Formula	Symmetry	System	Functional	Remark	Result	expt.
Li₄CoCuN₂	P6/mmm	-	r2SCAN+rVV10	-	magnetic moment per atom 0.00 μB/atom	-
Cu₃BS₄	I4̄2m	-	r2SCAN, harmonic	-	frequency of the lowest-lying optic mode at the Brillouin-zone centre (r²SCAN, imaginary taken as negative) 108 cm-1; highest Γ-point phonon frequency without LO-TO splitting (r2SCAN) 617 cm-1; ω_min at cell-doubling q-points (r2SCAN, negative if imaginary) 77 cm-1; largest imaginary phonon frequency (r2SCAN, given as negative, 0 if none) 0 cm-1; maximum phonon energy ħω_max (r²SCAN) 617 cm-1; average phonon frequency (r2SCAN) 272 cm-1	-
Mg₃VS₄	I4/mmm	temperature: 300	Boltzmann equation in r2SCAN+rVV10	without scattering by spins	isotropically averaged lattice contribution to the thermal conductivity at room temperature (vdW-corrected r2SCAN) 19.8 W m⁻¹ K⁻¹; smallest principal value of the lattice thermal conductivity tensor at room temperature from the Boltzmann transport equation with r²SCAN 17.27 W m⁻¹ K⁻¹; max-to-min anisotropy ratio of the phonon thermal conductivity at room temperature from r²SCAN BTE calculations 1.22	-
CoGeTe	Pbca	-	r2SCAN+rVV10	-	calculated density 8.18 g/cm³; formation energy ΔE_cp relative to the most competing phases 7 meV per atom; atomization energy per atom 4.01 eV/atom	-
Pb3Se2S	P-3m1	-	r2SCAN+rVV10	-	shear modulus of elasticity 31 GPa; Young's modulus E 79 GPa	-
β-barium orthotitanate	-	gap: own	r2SCAN, with independent particles	-	largest principal static electronic refractive index n(0) 2.00; single-oscillator energy E_0 8.4 eV	-
tin monosulfide	Cmc2₁	temperature: 300	Boltzmann equation in PET-MAD, on a structure that the potential relaxed and DFT didn't	-	isotropic average of the lattice thermal conductivity κ_l at room temperature from MLP-based BTE calculations 2.95 W m⁻¹ K⁻¹; lattice contribution to the thermal conductivity at room temperature, maximum over all directions (Boltzmann transport, machine-learnt potential) 5.17 W m⁻¹ K⁻¹; lowest principal lattice thermal conductivity (LTC) at room temperature from a phonon BTE calculation with a machine learning potential (MLP) 1.06 W m⁻¹ K⁻¹; ratio of maximum to minimum directional lattice thermal conductivity at room temperature from the Boltzmann transport equation with a machine learning interatomic potential 4.89; average isotopically pure lattice thermal conductivity at room temperature (BTE, machine-learning potential) 3.01 W m⁻¹ K⁻¹; average fractional linewidth Γ/ω at room temperature from the phonon BTE with an ML potential 2.19 %	SnS (Pnma): thermal conductivity = 3.03 W/(m K) (single crystal, 298 K, lattice part, before Se alloying)
Ca₃Y₂C₁₀	C2/m	-	r²SCAN	-	calculated density 3.11 g/cm³; atomization energy per atom 6.27 eV/atom; DOS at the Fermi level 0.145 per eV per atom	-
Be3Si4CN6	R3	-	r²SCAN	-	volume 8.6 Å3/atom	-
Mn₅Ti₃GeO₁₈	Cm	-	r²SCAN	-	magnetic moment per atom 0.00 μB/atom	-
Rb₈In₂₇Sb₁₉	C2	-	r2SCAN+rVV10	-	formation enthalpy -0.30 eV/atom	-
MoNOF7	P1	-	the Bethe-Salpeter equation for an X-ray absorption spectrum (on r2SCAN's bands)	-	σ_abs at the first N K-edge XAS peak (BSE) 12.25 Mb	-
ZnSnS2	P63mc	-	r2SCANh, of the electrons alone, at long wavelengths	-	n_max − n_min 0.039; refr. index 2.720	-
CuAu2TaTe4	P-42m	temperature: 600, bands: hse06, carriers: electrons, doping: 19	AMSET without the carriers' screening of phonons (r2SCAN's bands fitted to HSE06's, with spin-orbit coupling)	-	n-type Seebeck coefficient S (10¹⁹ cm⁻³, 600 K, AMSET) -500 uV/K; AMSET-calculated power factor (PF) at 600 K, maximised over electron concentration 23.5 μW/(cm K²); (S²σ)_max along the best-performing axis (n-type, T = 600 K, AMSET) 39.2 μW/(cm K²); AMSET peak σS² along the most favourable axis divided by σS² along the least favourable axis at equal n-type doping and 600 K 2.5; peak n-type ZT at 600 K with an assumed lattice thermal conductivity 0.99	-
MgAl₂SiO₆ (101̄1)	R3	-	r²SCAN	-	surface energy 1.85 J m⁻²	-
CsZnGaTe3	C2/c	-	r²SCAN	-	magnetic moment per atom 0.00 μB/atom	-